Calculated properties

Within r2SCAN+rVV10, GeCl4 adsorbed on OH-terminated amorphous Al2O3 (7.2 OH nm⁻²) (coverage 0.90 × 10¹⁴ cm⁻², molecular state) (remark: one small patch, and a learned potential made the glass; the surface is metastable, as it has a lower form; a bond of the surface opens) is found to have a net Bader charge of the adsorbate of -0.14 e and a vacuum-level change caused by the adsorbate of 0.68 eV.
Within rev-vdW-DF2, cyclo[CH2CH2CH2CHCHCH] adsorbed on W(110) is found to have a net Bader charge of the adsorbate of -0.96 e, an adsorption-induced work function shift Δφ for a surface area of 1.14 nm² per adsorbate of -0.84 eV and a highest unscaled harmonic adsorbate frequency ω_max of 2969 cm-1.
Ti(NMe2)4 adsorbed on 4H-SiC(0001), with one OH on each top Si atom (coverage 1.02 × 10¹⁴ cm⁻², molecular state) was studied in r2SCAN+rVV10 (remark: an idealized termination), where its net Bader charge of the adsorbate equals 0.04 e and its vacuum-level change caused by the adsorbate equals -0.18 eV.
NMe3 adsorbed on α-quartz SiO2(0001) with 9.7 geminal silanols per nm² (coverage 0.70 × 10¹⁴ cm⁻², molecular state) was studied in r2SCAN+rVV10, where its net Bader charge of the adsorbate equals 0.14 e and its vacuum-level change caused by the adsorbate equals -0.81 eV.
Pt(CH3)Cp adsorbed on Si-terminated PtSi(011) (axes b < a < c) was studied in rev-vdW-DF2 (remark: the surface itself rearranges), where its net Bader charge of the adsorbate equals -1.42 e, its adsorption-induced work function shift Δφ for a surface area of 1.58 nm² per adsorbate equals -0.52 eV and its highest unscaled harmonic adsorbate frequency ω_max equals 3106 cm-1.
adsorbed CH2OH on Ir(111) with preadsorbed F at 13.6 atoms/nm² (supercell area of 1.03 nm²) was studied in rev-vdW-DF2, where its net Bader charge of the adsorbate equals 0.24 e, its adsorption-induced work function change equals -0.64 eV and its highest unscaled harmonic adsorbate frequency ω_max equals 3282 cm-1.
Within rev-vdW-DF2, Ru(C2H5)Cp(CO)2 adsorbed on Ru(0001) precovered with 10.1 H per nm² (1.59 nm² cell) (remark: the search may have missed a lower arrangement of the layer) is found to have a net Bader charge of the adsorbate of -0.65 e, an adsorption-induced work function change of -0.81 eV and a highest unscaled harmonic adsorbate frequency ω_max of 3167 cm-1.
Within r2SCAN+rVV10, atomic Cl adsorbed on Ge(100)-(2×1), with one OH and one H on each dimer, and every OH on the same side of the row (coverage 0.78 per nm²) (remark: a self-trapped state could be lower; the gap nearly closes, so it's sensitive to the cell and method) is found to have a net Bader charge of the adsorbate of -0.71 e, a vacuum-level change caused by the adsorbate of 0.86 eV and a magnitude of the net Hirshfeld spin moment on the adsorbate of 0.03 μ_B.
BuPO3H2 adsorbed on bare Cu(111) (coverage 0.67 × 10¹⁴ cm⁻², molecular state) was studied in r2SCAN+rVV10, where its net Bader charge of the adsorbate equals -0.05 e and its work function change upon adsorption equals -0.71 eV.
Within rev-vdW-DF2, C2 adsorbed on tetragonal MoSi2(110) with mixed Mo/Si termination is found to have a net Bader charge of the adsorbate of -1.86 e, an adsorption-induced work function shift Δφ for a surface area of 1.25 nm² per adsorbate of 0.24 eV and a highest unscaled harmonic adsorbate frequency ω_max of 1351 cm-1.
Within r2SCAN+rVV10, aniline adsorbed on hydroxylated hexagonal La2O3(0001), with 10.0 OH per nm² (coverage 0.83 × 10¹⁴ cm⁻², molecular state) (remark: one of several forms of this termination; the surface is metastable, as it has a lower form; a bond of the surface opens) is found to have a net Bader charge of the adsorbate of 0.00 e and a vacuum-level change caused by the adsorbate of 0.07 eV.
TiF4 adsorbate on TiN(111) capped with a saturated NH layer in place of the next N layer (coverage 1.08 × 10¹⁴ cm⁻², molecular state) was studied in r2SCAN+rVV10 (remark: an idealized termination), where its net Bader charge of the adsorbate equals -0.37 e and its work function change upon adsorption equals 2.33 eV.
Within rev-vdW-DF2, Ta(HN(CH3)2)(N(CH3)2)3(NH) adsorbed on N-terminated ε-TaN(10-11) is found to have a net Bader charge of the adsorbate of -0.30 e, an adsorption-induced work function shift Δφ for a surface area of 1.96 nm² per adsorbate of -0.90 eV and a highest unscaled harmonic adsorbate frequency ω_max of 3249 cm-1.
Within r2SCAN+rVV10, Si(OEt)4 adsorbed on hydroxylated monoclinic ZrO2(-111), with 4.5 bridging OH per nm² (coverage 0.75 per nm², intact) (remark: a bond of the surface opens) is found to have a net Bader charge of the adsorbate of 0.06 e and a vacuum-level change caused by the adsorbate of -0.75 eV.
Within rev-vdW-DF2, BF2* on Mo(110) is found to have a net Bader charge of the adsorbate of -0.52 e, an adsorption-induced work function shift Δφ for a surface area of 1.12 nm² per adsorbate of 0.21 eV and a highest unscaled harmonic adsorbate frequency ω_max of 1182 cm-1.
Ni(cyclo[C(CHCH3)CHCHCHCH])(EtCp) adsorbed on Ni(111) was studied in rev-vdW-DF2, where its net Bader charge of the adsorbate equals -0.77 e, its adsorption-induced work function shift Δφ for a surface area of 1.32 nm² per adsorbate equals -1.46 eV and its highest unscaled harmonic adsorbate frequency ω_max equals 3086 cm-1.